Calculated properties

the reaction MoO2Br2* → MoO2Br* + Br* on Mo(111) by rev-vdW-DF2 (remark: this method puts whole depositions too far uphill) => reaction energy with each species adsorbed separately -0.59 eV
CH2CHCH2O* → CH2CHCH2* + O* on Ru(0001) by optB88-vdW//rev-vdW-DF2 (remark: not checked against measurements) => reaction energy with each species adsorbed separately -0.90 eV